Calculated properties

TiGaGe (P4/nmm) was studied in r2SCAN, where its density equals 6.28 g/cm³, its energy above competing phases equals 66 meV/atom, its cohesive energy equals 4.21 eV/atom and its states at Fermi level equals 0.49 per eV per atom. monoclinic HfCl₄ (hafnium chloride) (P2/c, #13) was studied in G₀W₀@r²SCAN (with r²SCAN's spin-orbit coupling added), where its computed least direct gap by G0W0 with spin-orbit coupling equals 6.67 eV and its computed excess of the least direct gap over the band gap by G0W0 with spin-orbit coupling equals 0.04 eV. Within r²SCAN+rVV10, trigonal MgTe (magnesium telluride) (P-3m1, #164) is found to have a magnetic moment of 0.0 μB per atom. orthorhombic Ca₅Si₄B₃₀ (Pmma, #51) was studied in r2SCAN, where its shear modulus equals 78 GPa and its Young's modulus equals 197 GPa. Within r2SCAN, monoclinic Pt₁₅MoS₁₆ (platinum molybdenum sulfide) (C2/m, #12) is found to have a largest atomic moment of 2.37 μB, a magnetisation of 0.00 T and a lead of parallel spins over the best other order of -6 meV per magnetic atom. tetragonal Ra₃Ge₄Se (I4/mcm, #140) was studied in r²SCANh, where its volume equals 34 Å³ per atom. The (210) surface plane of FeB-type HfSi was studied in RPBE (remark: on (210), C next to Hf, H to Hf and Si), where its barrier to splitting gaseous CH4 in RPBE equals 1.23 eV, its transition-state energy for splitting CH4 in RPBE equals 1.23 eV and its energy of CH4's fragments side by side in RPBE equals 1.12 eV. Within HSE06+D3, orthorhombic TlIn₃O₃(OH)₅F (Pmn2₁, #31) (element: H) is found to have a mean binding energy of H in the voids of 0.90 eV, a swelling on filling with H of 7.1 % and a computed band gap once filled with H of 1.98 eV. Within PBEsol, hexagonal Fe₃Sn₂Ge (iron tin germanide) (P6/mmm, #191) is found to have a largest atomic moment of 1.49 μB, a magnetisation of 0.00 T, a size of the spin polarisation at Fermi level of 0.00 % and a lead of parallel spins over the best other order of -10 meV per magnetic atom. Within PBEsol, tetragonal CsV₁₄S₄ (cesium vanadium sulfide) (P4/mmm, #123) is found to have a shear modulus of 31 GPa and a Young's modulus of 84 GPa. Within PBEsol, tetragonal ScTiGe (scandium titanium germanide) (P4/nmm, #129) is found to have a magnetic moment of 0.0 μB per atom. tetragonal LiWAsO₆ (P4₂nm, #102) was studied in r2SCAN, where its shear modulus equals 90 GPa and its Young's modulus equals 229 GPa. Within r2SCAN, the (110) surface of LuHf2Pt3Sn2Bi (C2221) is found to have a surface energy of 1.6 J/m². MoGaGe (P6122) was studied in r2SCAN, where its density equals 8.78 g/cm³, its energy above competing phases equals 35 meV/atom, its cohesive energy equals 4.25 eV/atom and its states at Fermi level equals 0.64 per eV per atom. tetragonal BeAl₂ThN₄ (beryllium aluminum thorium nitride) (I-42m, #121) was studied in HSE06, where its computed band gap equals 2.6 eV. monoclinic RbTaNb₂O₈ (rubidium tantalum niobium oxide) (P2/c, #13) was studied in DD-RSH-CAM, where its computed band gap by DD-RSH-CAM equals 6.45 eV. Within r²SCAN+rVV10, rhombohedral Ca₂PbSnTe₄ (calcium lead tin telluride) (R-3m, #166) is found to have a magnetic moment of 0.0 μB per atom. Within r²SCAN+rVV10, tetragonal NaCa₂NiCl₃ (sodium calcium nickel chloride) (P4/mmm, #123) is found to have a density of 2.61 g/cm³, an energy above competing phases of 339 meV/atom and a cohesive energy of 3.56 eV/atom. The (001) surface of Ra3BaSrO(O2)4 (P4/nmm) (atoms: as cut) was studied in r2SCAN, where its semilocal ionisation energy equals 4.31 eV and its semilocal electron affinity equals 1.38 eV. Within r2SCAN, NaLa4Pd15 (P4/mmm) is found to have a shear modulus of 42 GPa and a Young's modulus of 113 GPa. Within r²SCAN+rVV10, orthorhombic CdS₂ (cadmium sulfide) (Pbca, #61) is found to have a formation energy of -0.5 eV per atom. Within r²SCAN+rVV10, tetragonal In₃AlSe₄ (indium aluminum selenide) (I-42m, #121) is found to have a volume of 26 Å³ per atom. monoclinic SrCa₃Mn₈O₁₆ (strontium calcium manganese oxide) (Pm, #6) was studied in r²SCAN+U, where its formation energy equals -2.4 eV per atom. rhombohedral Y₁₂Hf₁₅N₂₈ (yttrium hafnium nitride) (R-3, #148) was studied in r2SCAN, where its shear modulus equals 158 GPa and its Young's modulus equals 381 GPa.